| Crystal | Symmetry | Theory | RI (long-wavelength limit) | High-frequency dielectric constant | Refractive index n (λ = 589 nm) | Static electronic birefringence | Optical birefringence at 589 nm | Abbe number |
|---|---|---|---|---|---|---|---|---|
| trigonal TlScGeCl6 | P312, no. 149 | r2SCAN+rVV10 shifted to the HSE06 gap | 1.95 | 3.81 | 2.02 | 0.051 | 0.067 | 19 |